Simulation summary

crystal  symmetry  case  method  remark  result  measured
MnYF6  No. 132  -  DFT-r2SCAN  -  magnetic moment 0.50 μB per atom  -
AuSbTe2  No. 160  -  DFT (LDA)  -  volume 26.2 Å³ per atom  -
spinel CdIn2O4  Fd-3m  -  PBE+D3(BJ)  -  calculated band gap 1.08 eV  -
In2GaBi3S9  -  sheet  HSEsol  doubtful  electron affinity 4.47 eV  -
SnSiO4  No. 4  +1.5% uniaxial strain along [001], other dimensions held  MACE-MPA-0 (machine-learned potential)  -  energy relative to the unstrained cell 0.574 meV/atom; uniaxial stress, positive in tension 0.672 GPa  -
SnLi2F6  No. 162  -  DFT-r2SCAN  -  static dielectric constant 6.6  -
In3PAsBi  No. 6  +1.6% biaxial strain in the (001) plane  DFT-PBE  -  volume 32.5 Å³ per atom  -
Co2SiO4  Fd-3m  +1.5% biaxial strain in the (001) plane  DFT-PBE  doubtful: the average over energy may be far from the value at the Fermi level itself, and can even change the other way  density of states within about 0.4 eV of the Fermi level 0.587 states/eV per atom  -
W4VGe3Si7  No. 8  -3.6% biaxial strain in the (100) plane  DFT-PBEsol  -  longest distance from W to its first shell of neighbours 2.826 Å; strain normal to the (100) plane 1.489 %  -
body-centered cubic Mo  -  -  optB88-vdW  -  density of states within about 0.2 eV of the Fermi level 0.627 states/eV per atom; mean Fermi velocity 8.231 10⁵ m/s  -
ZrHfSiGeO8  No. 82  -  DFT-PBE  -  volume 10.4 Å³ per atom  -
GaIn2YN4  No. 139  -  DFT (LDA)  doubtful  density of states within about 0.2 eV of the Fermi level 0.011 states/eV per atom  -
ε-TiO  -  -  GFN1-xTB (tight binding)  -  density of states within about 0.2 eV of the Fermi level 0.560 states/eV per atom; energy relative to the C2/m structure 65.27 meV/atom  -
WTi  No. 221  +2.4% uniaxial strain along [111]  DFT-PBEsol  -  lowest optical phonon at the zone centre (negative if imaginary) 240.5 cm⁻¹  -
HgKAs3O6  No. 146  -  MACE-MPA-0 (machine-learned potential)  -  volume 20.5 Å³ per atom  -
Ag2PtCeMg4  No. 166  -1% uniaxial strain along [11-20]  DFT-PBEsol  -  volume 20.4 Å³ per atom  -
GaKF4  No. 119  -  PET-MAD-S 1.6 (machine-learned potential)  without LO-TO splitting  highest zone-center phonon 626 cm⁻¹  -
NiPtFe3  No. 99  +2.4% uniaxial strain along [001], other dimensions held  DFT-PBEsol  -  mean distance to the nearest neighbour 2.522 Å; shortest distance from Pt to its first shell of neighbours 2.656 Å; longest distance from Pt to its first shell of neighbours 2.687 Å  -
Pb2Si3C3Sn2  No. 160  -  MACE-MPA-0 (machine-learned potential)  -  formation energy 0.59 eV per atom  -
B3 AgCl  -  -  AM05  -  calculated smallest direct gap 1.190 eV  AgCl (Fm-3m): smallest direct gap = 5.15 eV
CdHgBr2I2  Pmm2  -  PBE+D3(BJ)  -  formation energy -0.75 eV per atom  -
Al2B2N2AsP  No. 187  -  MACE-MPA-0+D3(BJ) (machine-learned potential)  doubtful: it relaxed to a cell whose proportions differ from the given one's by over 8%; without LO-TO splitting  highest zone-center phonon 838 cm⁻¹  -
GaAl3O6  R-3  R-3 order with 50% unlike pairs  revTPSS  doubtful: it includes the strain energy of another functional's geometry  energy relative to the R3 order 3.526 meV/atom  -
NbTaLi2O6  No. 148  +1.5% uniaxial strain along [1-100], other dimensions held  DFT-PBE  -  energy relative to the unstrained cell 1.707 meV/atom; uniaxial stress, positive in tension 3.828 GPa  -